Calculated properties

1. rhombohedral CaTcO3 in R-3c, no. 167: r2SCAN meta-GGA volumetric mass density 5.29 g/cm^3, energy relative to competing phases 25 meV/atom, E_coh per atom 5.78 eV/atom
2. Tl2Mg3PdO8 in R-3m: r2SCAN meta-GGA formation energy -1.68 eV/atom
3. monoclinic CaMnHf2Se6 in C2, no. 5: r2SCAN meta-GGA average volume per atom 26.2 Å3/atom
4. orthorhombic FeBe3 in Pmmn, no. 59: r2SCAN meta-GGA formation energy -0.08 eV/atom
5. rhombohedral La3ScO6 in R-3, no. 148: HSE06 hybrid DFT calculated minimum vertical gap between the valence and conduction bands 5.64 eV
6. orthorhombic BiMoO4 in Pnna, no. 52: r2SCAN+rVV10 calculated bandgap energy 0.00 eV
7. Tl2V2O7 in Fd-3m: r2SCAN+rVV10 (remark: the magnetic order is undecided) magnetization M 0.02 μ_B/atom
8. orthorhombic SnSi6 in Cmmm, no. 65: r2SCAN meta-GGA volumetric mass density 3.21 g/cm^3, energy relative to competing phases 50 meV/atom, E_coh per atom 4.42 eV/atom, total density of states (TDOS) at E_F 0.10 per eV per atom
9. monoclinic Ge5Se4S in Cm, no. 8: r2SCAN+rVV10 volumetric mass density 5.24 g/cm^3, energy relative to competing phases 64 meV/atom, E_coh per atom 3.61 eV/atom
10. cubic Ti3ON3 in I-43m, no. 217: r2SCAN meta-GGA magnetization M 0.00 μ_B/atom
11. orthorhombic Ta2MnB4 in Immm, no. 71: r2SCAN meta-GGA G 178 GPa, modulus of elasticity 433 GPa
12. orthorhombic FeInO3 in Pna2_1, no. 33, (0 1 1) surface plane: r2SCAN meta-GGA (remark: may be polar) surface energy σ 1.05 J/m^2
13. monoclinic Sr3(O3)(O2)2 in C2, no. 5: r2SCAN meta-GGA calculated bandgap energy 3.37 eV
14. orthorhombic Pr3CoO6 in Cmc2_1, no. 36: r2SCAN+U volumetric mass density 6.24 g/cm^3, energy relative to competing phases 13 meV/atom
15. AlSI in Pca21: rev-vdW-DF2 formation energy -0.94 eV/atom
16. orthorhombic Sr4O2(SO4)S in C222, no. 21: r2SCAN meta-GGA magnetization M 0.00 μ_B/atom